According to DFT (PBEsol), ZrPd<sub>3</sub>Ge<sub>2</sub> [Pmc2<sub>1</sub>, #26] has an average DOS within approximately ±0.4 eV of the Fermi level of 0.580 states/eV per atom.